Simulation summary

Within HSE06, tetragonal Co<sub>3</sub>Si(100) surface [I4/mmm] (film 7.1 angstroms in thickness) is found to have a density of states within about 0.2 eV of the Fermi level of 0.185 states/eV per atom, a spin polarisation near the Fermi level of 55.23 % and a largest spin moment on one atom of 1.828 μB.
Within PBEsol, a (100)-oriented slab of NiCo<sub>2</sub>Ta (ca. 9 Å thick) is found to have a work function of 4.54 eV.
Within PBEsol, trigonal Ga<sub>8</sub>BiTa<sub>15</sub>C<sub>8</sub> [P3m1] is found to have a lattice constant a of 6.234 Å and a lattice constant c of 13.68 Å.
Within MS1, the (001) surface of GeSi4 [I41/amd] (20.5 Å film, hydrogen-capped) is found to have an electron affinity of 3.80 eV.